Formula, Symmetry, System, Theory, Remark, Result
orthorhombic Sr3AlAs3, Cmce, "substitutional O impurity at the As site, site 8f at 0 0.21 0.4", r2SCAN+rVV10 with HSE06 band edges, -, transition level above valence band (+1/-1) 1.33 eV; transition level below conduction band (+1/-1) 0.25 eV
tetragonal Zr3ZnIn2(100) slab, P4/mmm, terminated by half a plane of ZnIn2 over 3 Zr, r2SCAN, -, work function 3.87 eV
rhombohedral AuInO2(01-12) slab, R-3m, terminated by O over AuIn, r2SCAN, -, tensile surface stress averaged over directions 1.2 N/m
V2O3(OH)2, C2/m, "(001) surface, ending in H over O", r2SCAN+U+rVV10, -, outer atoms move out from slab middle (H) -0.15 Å
AuCl, I41/amd, Au vacancy, HSE06, further charges may be stable, transition level above valence band (0/-1) 0.19 eV; transition level below conduction band (0/-1) 1.96 eV
monoclinic Nb6C5, -, Al in dilute solid solution, r2SCAN, it replaces Nb; with a chemical potential of -1.28 eV for the replaced atom, heat of solution from its element 0.82 eV
rhombohedral La2TeF4(10-11) slab, R-3m, "terminated by F over La, from the bulk band edges", HSE06, -, electron affinity 1.71 eV
monoclinic Cd3O2S, Cc, "substitutional In impurity at the Cd site, site 4a at 0 0.08 0, in the growth that favours it most", r2SCAN with HSE06 band edges, "further charges may be stable; Its formation energy is below zero at every Fermi level, so either the crystal takes up this defect in bulk, or a competing phase that would limit it isn't listed", formation energy with Fermi level at valence band top (charge +1) -1.47 eV; formation energy with Fermi level at valence band top (charge 0) -0.34 eV
beta-Ag2Se(101) slab, -, terminated by 2 Ag over Ag, r2SCAN, -, surface energy 0.35 J/m2
tetragonal Nb5Te4(110) slab, I4/m, terminated by Te over Nb, r2SCAN, -, work function 3.85 eV
chalcopyrite AgInS2(101) slab, -, "terminated by S over In and, on the other side, terminated by Ag over S", r2SCAN, -, mean surface energy 0.43 J/m²; mean tensile surface stress averaged over directions -0.1 N/m
rhombohedral YMo6Te8, R-3, "neutral Te monovacancy, site 6c at 0 0 0.24, Te-rich", r2SCAN+rVV10, -, formation energy 2.39 eV
C16H20Cl2FeMnN6O2, P-1, "(10-1) surface, ending in 3 H over H", r2SCAN+rVV10, -, moment within spheres of topmost atoms (Mn) 4.26 μB
orthorhombic BaB2Se6, Cmce, "neutral Ba monovacancy, Ba-rich", r2SCAN, -, formation energy 6.85 eV
monoclinic Bi6MgO8(SO4)2, C2, "O monovacancy, site 2b at 0 0.28 0.5", r2SCAN with HSE06 band edges, further charges may be stable, zero phonon line (hole capture at charge 0) 2.38 eV; relaxation energy (hole capture at charge 0) 0.98 eV; mean phonon energy (hole capture at charge 0) 39 meV; lower bound on the Huang Rhys factor (hole capture at charge 0) 25.2; classical barrier to nonradiative capture (hole capture at charge 0) 0.49 eV; emission peak if radiative (hole capture at charge 0) 1.39 eV
hexagonal La2O3, P-3m1, N on O's site next to a vacancy of La, PBE0, the host may rearrange around N_O–v_La(0), metastable transition level above valence band (0/-1) 3.12 eV